{"formula": "one Cu atom on free-standing single-layer h-BN with one missing B atom, under 4% biaxial tensile strain", "xc": "RPBE on r2SCAN+rVV10 geometries", "remark": "not checked against measurements; leaving the opening costs more", "ΔE‡ for passage through the sheet, relative to the landing site [eV]": 0.39}
{"formula": "cubic SrTiO₃", "case": "Co incorporated on the Ti sublattice (Co(Ti))", "xc": "DD-RSH-CAM", "nearest-neighbour distance d_NN of Co (neighbour: O), charge +3 [Å]": 1.73, "magnitude of the Co displacement from its lattice site for defect charge +3 [Å]": 0.30, "nearest-neighbour distance d_NN of Co (neighbour: O), charge +2 [Å]": 1.89, "magnitude of the Co displacement from its lattice site for defect charge +2 [Å]": 0.08, "nearest-neighbour distance d_NN of Co (neighbour: O), charge +1 [Å]": 1.90, "magnitude of the Co displacement from its lattice site for defect charge +1 [Å]": 0.11}
{"formula": "SiO₂/Si(110) interface", "case": "O atom (bonded to 2 Si at 1.62 to 1.64 Å with an angle of 135°; 3.3 Å from the defect's centre; 0.5 Å into the amorphous SiO2 from the interface) at a Si dangling bond (backed by three Si, a centre of the Pb family) (charge +1; 1.3 Å into the Si from the interface) in a stack", "xc": "HSE06 ΔSCF", "remark": "atoms' shifts narrowly missed their lab check; one small model of the interface", "defect-induced shift in the O 1s binding energy of the same atom [eV]": 0.46}
{"formula": "gas-phase reaction SeF2 + NH3 → SeF(NH2) + HF", "xc": "r2SCAN-D4//PBE0-D3(BJ)", "remark": "not checked against measurements; the barrier from the reactants' complex may be much higher", "enthalpy of activation, ΔH‡, at T = 298 K for a single step, with separated reactants as the zero of enthalpy [kJ mol⁻¹]": 70.2}
{"formula": "monoclinic Ga₂O₃", "case": "As incorporated on the O sublattice (As(O)), charge -1, on the O site with 3 Ga at 1.84 to 1.94 Å, atom: Ga with 3 O at 1.85 to 1.87 Å and 1 As at 2.25 Å, 2.2 Å from the defect", "xc": "r2SCAN ΔSCF", "remark": "such values missed their lab check, which had only other elements", "Ga 2p binding energy shift with respect to the corresponding site in the pristine bulk [eV]": -0.72, "Ga 2p binding energy minus its site-averaged value in the defect-free lattice [eV]": -0.67, "Ga 2p initial-state CLS vs. the equivalent site in defect-free bulk [eV]": -0.25, "final-state relaxation contribution to the Ga 2p BE shift from the perfect-lattice value at the same site [eV]": -0.47}
{"formula": "gaseous RhCp(CO)(OH2)", "case": "name: aqua(carbonyl)(cyclopentadienyl)rhodium", "xc": "ωB97M-V//ωB97X-D3(BJ)", "remark": "not checked against measurements", "vertical ionization potential [eV]": 6.59, "adiabatic ionisation energy [eV]": 6.22, "EA_vert [eV]": 0.02, "AEA (anion consists of loosely bound fragments) [eV]": 1.16}
{"formula": "sinoite (Si₂N₂O)", "case": "Al–vacancy complex (Al(Si)–V(N)), charge -1, spin 1/2, about C1 symmetry, nucleus: O with 2 Si at 1.62 to 1.65 Å, 3.69 Å from the atom with the most spin", "xc": "DD-PBE0 on HSE06 geometries", "Fermi contact hyperfine coupling a_iso of ¹⁷O [MHz]": -35.6, "electron–nuclear dipolar coupling constant T for ¹⁷O (A∥ = A_iso + 2T) [MHz]": -2.94, "¹⁷O C_Q [MHz]": -5.56, "spin density integrated over the atom's Voronoi cell [electrons]": 0.021}
{"formula": "removal of NH₂ from gaseous ZrF(NH₂) to leave ZrF", "xc": "PBE0-D3(BJ)//ωB97X-D3(BJ)", "remark": "not checked against measurements; a ground state's spin is unsure", "bond dissociation energy at 0 K [eV]": 4.45}
{"formula": "zinc-blende GaAs", "sg": "No. 216", "case": "Hf incorporated on the Ga sublattice (Hf(Ga)), [defect] = 1×10²⁰ cm⁻³, q = +1, ignoring scattering from mobile carriers", "xc": "HSE06 (partly with r2SCAN force constants) + T-matrix and Boltzmann transport", "remark": "the same calculation in r2SCAN missed its lab check on dopants that give free carriers; the defect's scattering is probably a little low; from a small supercell, whose images affect the defect strongly", "mean phonon relaxation rate due to defect scattering at 0.5 THz [ns⁻¹]": 0.091, "mean phonon relaxation rate due to defect scattering at 1 THz [ns⁻¹]": 2.2, "mean phonon relaxation rate due to defect scattering at 1.5 THz [ns⁻¹]": 43, "mean phonon relaxation rate due to defect scattering at 2 THz [ns⁻¹]": 110, "mean phonon relaxation rate due to defect scattering at 3 THz [ns⁻¹]": 49, "mean phonon relaxation rate due to defect scattering at 4 THz [ns⁻¹]": 11}
{"formula": "the gas-phase reaction Zr(MeCp)2Me(OMe) → Zr(MeCp)2Me + OMe", "xc": "PBE0-D3(BJ)", "remark": "not checked against measurements", "BDE at 298 K [kJ mol⁻¹]": 403.2, "reaction entropy change at 298 K, 1 bar [J/(mol K)]": 185}
{"formula": "amorphous mixed oxide of indium, gallium and zinc in the atomic proportions 4:2:3", "case": "Ga atom (with a share of the trapped electrons; neighbours O at 1.85, 1.96 and 1.98 Å; nearest metal Zn at 2.46 Å; 2.91 Å from the defect) at an O vacancy holding one H (charge -1; as H on metal; the missing O was bonded to 2 In and 1 Ga; nearest metals In at 1.9 Å, In at 2.1 Å, Ga at 2.9 Å, In at 3.1 Å and Ga at 3.2 Å)", "xc": "r2SCAN meta-GGA", "remark": "a learned potential made the glass; it may ionize in a larger cell; metals trap two of the electrons, and in HSE06 such forms are almost never as stable as charge +1; includes a lasting rearrangement of the glass", "increase in s-electron count within the atomic sphere relative to the same atom without the defect": 0.12}
{"formula": "a-InGaZnO₄ at a low density of 4.75 g/cm³", "case": "In atom (bonded to 6 O; 3.64 Å from the defect) at an O vacancy (charge 0; the missing O was bonded to 3 In and 1 Ga; nearest metals In at 2.0 Å, Ga at 2.0 Å, In at 2.2 Å, In at 2.5 Å and Zn at 3.5 Å)", "xc": "HSE06 on r2SCAN geometries", "remark": "such values missed their lab check, which had only other elements; a learned potential made the glass", "indium-115 quadrupolar coupling C_Q [MHz]": 268}
{"formula": "HfZrO₄", "sg": "No. 7", "case": "interstitial H (Hᵢ), polar orthorhombic phase, Hf and Zr in alternate (001) planes, charge -1, C1 symmetry, local vibrational mode: the 3rd highest of 3", "xc": "r2SCAN meta-GGA", "harmonic frequency shift on replacing the defect's hydrogen with deuterium [cm^-1]": -272.5, "harmonic H/D frequency ratio with the defect's H replaced by D": 1.328}
{"formula": "gas-phase negative ion formation via e⁻ + HNO₃ → HONO⁻ + O", "case": "parent molecule: nitric acid", "xc": "ωB97M-V//ωB97X-D3(BJ)", "remark": "not checked against measurements", "minimum energy thermochemically required for the reaction at 0 K [eV]": 2.80}
{"formula": "gas-phase dissociation Ti(NCO)(OMe)3⁻ → Ti(OMe)3⁻ + NCO", "xc": "ωB97M-V//ωB97X-D3(BJ)", "remark": "not checked against measurements", "ΔE of dissociation at 0 K [eV]": 5.32}
{"formula": "β-Si₃N₄", "sg": "No. 176", "case": "native Si interstitial (Siᵢ), spin state with total moment 1 μB for defect charge +1 and 0 μB for defect charge 0", "xc": "DD-r2SCAN", "remark": "the spin is unsure", "(+/0) charge transition level above the VBM [eV]": 4.18, "donor ionization energy (+/0) [eV]": 2.78}